Within PBEsol on r2SCAN geometries, the antiphase boundary on (112) in CoAl (Pm-3m, #221) (R = 1/2[11-1], after in-plane sliding away from the ideal structure) (remark: the same calculation in r2SCAN missed its lab check) is found to have a fault energy per unit area of 1343 mJ/m².
Within LDA on r2SCAN geometries, the intrinsic stacking fault on (111) in Al (Fm-3m, #225) (2% biaxial tensile strain in the plane) (remark: not checked against measurements) is found to have a fault energy per unit area of 136 mJ/m².
Within r2SCAN, the antiphase boundary on (110) in ZnSe (F-43m, #216) (after a lateral shift from the ideal structure) (remark: not checked against measurements) is found to have a fault energy per unit area of 1940 mJ/m².
Within PBEsol on r2SCAN geometries, the I2 stacking fault on (0001) in AlN (P6_3mc, #186) (n = 2×10²⁰ cm⁻³) (remark: not checked against measurements) is found to have a fault energy per unit area of 142 mJ/m².